First-principles data

| Crystal | Symmetry | Method | Remark | Result |
|---|---|---|---|---|
| orthorhombic diphosphorus trisulfide | #62 | HSE06+D3(BJ) | without LO-TO splitting | maximum zone-center phonon frequency (no LO-TO splitting) 553 1/cm |
| hexagonal Al<sub>3</sub>PAs<sub>2</sub> | #186 | GFN1-xTB (tight binding) | - | lowest zone-center optical phonon frequency (negative if imaginary) 37.26 1/cm |